First-principles data

Crystal & System & Functional & Remark & Result \\
\hline
amorphous indium-gallium oxide (1:5 In:Ga) & In atom (bonded to 5 O; 3.67 Å from the defect) at an O vacancy (charge 0; the missing O was bonded to 1 In and 2 Ga; nearest metals Ga at 1.4 Å, In at 1.7 Å, Ga at 2.6 Å, Ga at 3.5 Å and Ga at 3.5 Å) & DFT-r2SCAN & not checked against measurements; a learned potential made the glass; includes a lasting rearrangement of the glass; with the core hole its sign may differ & initial-state In 1s binding-energy shift (relative to its element's mean in the defect-free film) -0.03 eV; initial-state In 1s binding-energy shift (relative to the same atom without the defect) -0.35 eV \\
amorphous multicomponent oxide with In, Ga and Zn cations in a mole ratio of 3:1:1 & Zn atom (neighbours O at 1.91, 1.99 and 2.00 Å; H at 1.62 Å; nearest metal In at 3.01 Å; 1.62 Å from the defect) at an O vacancy with one H 3.9 Å away (charge -1; as H on metal; the missing O was bonded to 2 In and 1 Zn; the metals nearest to the vacant site are Ga at 1.1 Å, Zn at 1.8 Å, Zn at 2.0 Å, In at 3.3 Å and Zn at 3.4 Å) & r2SCAN ΔSCF & not checked against measurements; a learned potential made the glass; it may ionize in a larger cell; metals trap two of the electrons, and in HSE06 such forms are almost never as stable as charge +1; without the cell's charged background, about 0.2 eV higher per unit of positive charge & core-level Zn 2p binding-energy shift (relative to its element's mean in the defect-free film) -0.02 eV \\